orthorhombic RbLiHfS3 (No. 63), lithium vacancy by r²SCAN with HSE06 band edges (remark: further charges may be stable) → E(+/-) - E_VBM 0.64 eV, E_CBM - E(+/-) 1.87 eV
HfO2 (Pca21), Al on Hf's site next to Mg on Hf's site by DFT-r2SCAN (remark: the host may rearrange around Al_Hf–Mg_Hf(-1)) → E(-/3-) - E_VBM 0.92 eV